Within transition-state theory on HSE06-D3(BJ)//r2SCAN+rVV10, the reaction Si-H* + SiH3(NiPr2) → Si-SiH3* + HNiPr2 (ligand exchange on a hydrogen-ended surface) on silicon (100)-(2×1) surface, dimer dangling bonds each saturated by one H (1.18 nm² cell) (remark: not checked against measurements) is found to have a log10(k/s⁻¹) from the adsorbed state at 100 °C of -0.9, a log10(k/s⁻¹) from the adsorbed state at 200 °C of 1.9, a log10(k/s⁻¹) from the adsorbed state at 300 °C of 3.7 and a log10(k/s⁻¹) from the adsorbed state at 400 °C of 4.9.
The reaction H* + H* → H2(g) (recombinative desorption) at neighbouring atoms of two dimers in one row (Ge-H and Ge-H) on otherwise clean silicon (001)-(2×1) surface whose top atomic layer is germanium (2.36 nm² cell) was studied in transition-state theory on rev-vdW-DF2//r2SCAN+rVV10 (remark: r2SCAN+rVV10 missed its lab check on barriers; a state with two lone dangling bonds may have a lower, spin-polarized form), where its log10 of the rate constant in s⁻¹ from the start of the path at 400 °C equals 4.3, its log10 of the rate constant in s⁻¹ from the start of the path at 600 °C equals 6.4, its log10 of the rate constant in s⁻¹ from the start of the path at 800 °C equals 7.7 and its log10 of the rate constant in s⁻¹ from the start of the path at 1000 °C equals 8.6.
The reaction O-Hf(NEt2)3* + NH3 → O-Hf(NH2)(NEt2)2* + HNEt2 (co-reactant's ligand exchange; following O-H* + Hf(NEt2)4 → O-Hf(NEt2)3* + HNEt2; the grafted Hf is bonded to one O and one OH of the surface) on α-cristobalite SiO2(101) with 4.9 single silanols per nm² (1.63 nm² cell) was studied in transition-state theory on ωB97M-V//r2SCAN+rVV10 (remark: r2SCAN+rVV10 missed its lab check on barriers; a higher saddle may lie on the way; a lower path may exist), where its log10(k/s⁻¹) from the adsorbed state at 300 °C equals 2.9 and its log10(k/s⁻¹) from the adsorbed state at 400 °C equals 4.4.